Task: estimate the optB86b-vdW result for tetradymite-type Bi2Te2Se (uniaxial strain ε = +3% along [11-20]).
Answer: strain energy Es 4.394 meV/atom and σ_uniaxial (tensile > 0) 1.414 GPa

Task: estimate the PET-OMat-S (machine-learned potential) result for TaRuCoGa [F-43m, cubic] (+2% biaxial strain parallel to (111), zero out-of-plane strain).
Answer: strain energy Es 16.73 meV/atom and average in-plane stress (σxx + σyy)/2 (tensile > 0) 8.994 GPa

Task: estimate the PET-OMat-S (machine-learned potential) result for MnFe4Pd2Ni [P4/mmm, tetragonal] (uniaxial strain ε = +2.4% along [100]).
Answer: strain energy Es 5.851 meV/atom and σ_uniaxial (tensile > 0) 5.944 GPa

Q: What does PET-OMat-S (machine-learned potential) give for Fe4ZnGa3 [R-3m, rhombohedral] (ε = -2.4% along [1-100], all other strain components zero)?
A: The strain energy Es is 5.891 meV/atom and the σ_uniaxial (tensile > 0) is -7.242 GPa.

Task: estimate the PET-MAD-S 1.6 (machine-learned potential) result for Pd [Fm-3m] (-1.5% biaxial strain in the (111) plane).
Answer: strain energy Es 6.034 meV/atom and average in-plane stress (σxx + σyy)/2 (tensile > 0) -4.658 GPa

Task: estimate the rMS-RPBEl result for In6P4AsSb [P3m1, trigonal] (-3% (0001) biaxial strain).
Answer: strain energy Es 20.03 meV/atom and average in-plane stress (σxx + σyy)/2 (tensile > 0) -3.864 GPa

Q: What does r2SCAN+rVV10 give for C12H4I4O2S4 [P-1] (+1% biaxial strain in the (100) plane)?
A: The strain energy Es is 0.278 meV/atom and the average in-plane stress (σxx + σyy)/2 (tensile > 0) is 0.238 GPa.

Q: What does PET-OMat-S (machine-learned potential) give for ilmenite-type ZnSnO3 [R-3] (+0.75% shear strain between [11-20] and [0001])?
A: The strain energy Es is 0.041 meV/atom and the shear component of the stress tensor is 0.147 GPa.

Task: estimate the optB88-vdW result for ordered Cd0.5Zn0.5Te [R3m, rhombohedral] (-3% (0001) biaxial strain).
Answer: strain energy Es 13.79 meV/atom and average in-plane stress (σxx + σyy)/2 (tensile > 0) -2.348 GPa

Task: estimate the MACE-MPA-0 (machine-learned potential) result for FeCo2Ge [P4/mmm] (+0.8% biaxial strain in the (001) plane).
Answer: strain energy Es 0.551 meV/atom and average in-plane stress (σxx + σyy)/2 (tensile > 0) 0.980 GPa

Q: What does SG4 give for YBO2Se [Cmc21, orthorhombic] (uniaxial strain ε = -1.2% along [010])?
A: The strain energy Es is 0.640 meV/atom and the σ_uniaxial (tensile > 0) is -0.741 GPa.

Q: What does PET-OMAD-S (machine-learned potential) give for ordered Cd0.5Hg0.5S0.5Se0.5 [Ima2, orthorhombic] (+1% (001) biaxial strain)?
A: The strain energy Es is 0.612 meV/atom and the average in-plane stress (σxx + σyy)/2 (tensile > 0) is 0.372 GPa.